Simulation summary

| crystal | case | theory | C-H-Al angle [°] |
|---|---|---|---|
| cubic diamond (C) | complex of a substitutional Al impurity and H in an interstitial position, charge 0, Cs symmetry, atom: the defect's H, with 1 C and 1 Al as neighbours | r2SCAN meta-GGA | 103 |